Calculated properties

At the PBEsol level, neutral V_Al (site 1 of 4) in orthorhombic TiTaAl₄ (space group Imma) (24-atom cell, from the pure elements) shows a defect formation enthalpy ΔHf of 2.20 eV.

At the PET-MAD-S 1.6 (machine-learned potential) level, neutral V_Sn (6-fold site) in hexagonal Pt₂Sn₃ (space group P6₃/mmc) (30-atom cell, Pt-rich) shows a defect formation enthalpy ΔHf of 0.88 eV.

At the PBEsol level, neutral Cuᵢ in orthorhombic ordered Sn₀.₅Si₀.₅O₂ (space group C222₁) (24-atom cell, from the pure elements) shows a defect formation enthalpy ΔHf of 1.78 eV.

According to r²SCAN, neutral V_Ge (site 2 of 2) in monoclinic ordered Ge₀.₇₅Si₀.₂₅O₂ (space group P2/m) (48-atom cell, from the pure elements) has a defect formation enthalpy ΔHf of 12.42 eV.

At the r2SCAN+D3(BJ) level, neutral V_Ca in 3R-CaSi₂ (48-atom cell, Si-rich) (remark: doubtful: it includes the strain energy of another functional's geometry) shows a defect formation enthalpy ΔHf of 1.42 eV.

At the MACE-MPA-0 (machine-learned potential) level, neutral V_N (site 6 of 6) in monoclinic ordered YSc₁.₅In₀.₅N₃ (space group Pm) (36-atom cell, from the pure elements) shows a defect formation enthalpy ΔHf of 2.42 eV.

According to PBEsol, neutral Te_Se (site 5 of 5) in trigonal Cd₆Se₅Te (space group P3m1) (36-atom cell, from the pure elements) has a defect formation enthalpy ΔHf of 0.42 eV.

At the PET-OMAD-S (machine-learned potential) level, neutral V_N (next to 5 Ti and 1 Zr) in tetragonal ZrTi₂N₃ (space group I4/mmm) (30-atom cell, from the pure elements) shows a defect formation enthalpy ΔHf of 2.86 eV.

According to MACE-MPA-0 (machine-learned potential), neutral Pdᵢ in hexagonal PdTe (32-atom cell, Pd-rich) has a defect formation enthalpy ΔHf of 0.23 eV.

According to SevenNet-l3i5 (machine-learned potential), neutral V_O in tetragonal BaHfO₂S (space group P4mm) (30-atom cell, from the pure elements) has a defect formation enthalpy ΔHf of 6.59 eV.

At the PBE level, a neutral Ge interstitial in Si3CGe2 (space group Cm) (36-atom cell, from the pure elements) shows a defect formation enthalpy ΔHf of 2.40 eV.

At the r²SCAN level, neutral V_Ge (next to 1 Mo, 5 Si and 4 W) in tetragonal ordered W₀.₅Mo₀.₅GeSi (space group P4mm) (24-atom cell, from the pure elements) shows a defect formation enthalpy ΔHf of 2.19 eV.

According to PBEsol, neutral V_Pt in trigonal Na₂PtC₂ (space group P3̄m1) (30-atom cell, from the pure elements) (remark: doubtful: it includes the strain energy of another functional's geometry) has a defect formation enthalpy ΔHf of 1.72 eV.

At the PET-OMat-S (machine-learned potential) level, neutral V_Ga (site 3 of 4) in a sheet of In₂Ga₄SeS₅ (36-atom cell, from the pure elements) shows a defect formation enthalpy ΔHf of 2.22 eV.

At the MACE-MPA-0 (machine-learned potential) level, a neutral Li vacancy in Li2S (space group I4/mmm) (under -1% of biaxial strain in the (001) plane, 48-atom cell, S-rich) shows a defect formation enthalpy ΔHf of 0.12 eV.

According to PBE+D3(BJ), neutral V_Y in trigonal YGaSe₃ (space group P3m1) (35-atom cell, from the pure elements) has a defect formation enthalpy ΔHf of 7.65 eV.